{"formula": "tetragonal Zn2CdAl2", "sg": "I4/mmm, #139", "xc": "DFT (PBEsol)", "remark": "doubtful", "Drude ħω_p (c-axis component) [eV]": 6.526}
{"formula": "tetragonal SrAuAl3", "sg": "I4mm, #107", "xc": "DFT (PBEsol)", "remark": "doubtful", "Drude ħω_p (c-axis component) [eV]": 5.295}
{"formula": "tetragonal LaTiCu2Ga", "sg": "I-4m2, #119", "xc": "DFT (r2SCAN)", "remark": "doubtful: two programs disagree under PBEsol", "Drude ħω_p (c-axis component) [eV]": 2.278, "ρλ along the c-axis [10⁻¹⁶ Ω m²]": 23.61}
{"formula": "tetragonal ZrNb", "sg": "P4/nmm, #129", "xc": "DFT (r2SCAN)", "remark": "doubtful", "Drude ħω_p (c-axis component) [eV]": 4.591}